DFT results

SrCuBi (space group P-6m2, #187), (11-20)-oriented surface, 9.1 Å slab / r2SCAN+rVV10+SOC / ionization energy: 3.4 eV